First-principles data

DFT (r2SCAN) gives Bi2MgK4 (space group R-3m) a density of 2.97 g/cm³, an energy above competing phases of 77 meV/atom and a cohesive energy of 1.87 eV/atom.
r2SCAN+rVV10 predicts that Cs4Te3S3 (space group P1) has a density of 4.42 g/cm³, an energy above competing phases of 15 meV/atom and a cohesive energy of 2.98 eV/atom.
DFT (r2SCAN) predicts that Al4BeS7 (space group C2/m) has a density of 2.68 g/cm³, an energy above competing phases of 97 meV/atom and a cohesive energy of 4.39 eV/atom.
DFT (r2SCAN) predicts that AcLa2Po3 (space group P-3m1) has a density of 8.27 g/cm³, an energy above competing phases of 0 meV/atom, a cohesive energy of 4.45 eV/atom and a states at Fermi level of 0.76 per eV per atom.
vdW-DF3-opt2 predicts that RuTa2CsTe3 (space group P2_1/m) has a density of 7.93 g/cm³, an energy above competing phases of 8 meV/atom and a states at Fermi level of 0.30 per eV per atom.
DFT (r2SCAN) gives MoLaN3 (space group R3c) a density of 7.01 g/cm³, an energy above competing phases of -7 meV/atom and a cohesive energy of 5.88 eV/atom.
DFT (r2SCAN) gives RbK3Hg4Sb4Te10Se2 (space group Pm) a density of 5.33 g/cm³, an energy above competing phases of 17 meV/atom and a cohesive energy of 2.29 eV/atom.
hybrid DFT (HSE06) gives Sn2In8O15 (space group C2/c) a density of 7.17 g/cm³ and an energy above competing phases of 106 meV/atom.
optB86b-vdW gives PtPd2 (space group Immm) a density of 15.02 g/cm³, an energy above competing phases of 13 meV/atom and a states at Fermi level of 2.26 per eV per atom.
DFT (r2SCAN) predicts that Mn2NiSe4 (space group Fd-3m) has a density of 5.74 g/cm³, an energy above competing phases of 15 meV/atom, a cohesive energy of 3.69 eV/atom and a states at Fermi level of 0.48 per eV per atom.
DFT (r2SCAN) gives Zr2GeN4 (space group Fd-3m) a density of 5.93 g/cm³, an energy above competing phases of 175 meV/atom, a cohesive energy of 6.00 eV/atom and a states at Fermi level of 0.12 per eV per atom.
DFT (r2SCAN) predicts that BaPb4Te5 (space group Immm) has a density of 7.24 g/cm³, an energy above competing phases of 22 meV/atom and a cohesive energy of 3.27 eV/atom.
r2SCAN+rVV10 predicts that GaBiSe2 (space group R-3m) has a density of 7.15 g/cm³, an energy above competing phases of 157 meV/atom, a cohesive energy of 3.14 eV/atom and a states at Fermi level of 0.13 per eV per atom.
DFT (r2SCAN) predicts that AuCsSi2Cl6 (space group Pa-3) has a density of 3.29 g/cm³, an energy above competing phases of 23 meV/atom and a cohesive energy of 3.46 eV/atom.
r2SCAN+rVV10 predicts that VGaO4 (space group R-3) has a density of 4.14 g/cm³ and a cohesive energy of 5.46 eV/atom.
DFT (r2SCAN) predicts that lonsdaleite Si has a density of 2.32 g/cm³, an energy above competing phases of 13 meV/atom and a cohesive energy of 4.66 eV/atom. Experiment gives Si (Fd-3m) a cohesive energy of 4.62 eV per atom. Experiment gives Si (diamond cubic, Fd-3m) a density of 2329 kg/m³ (298 K).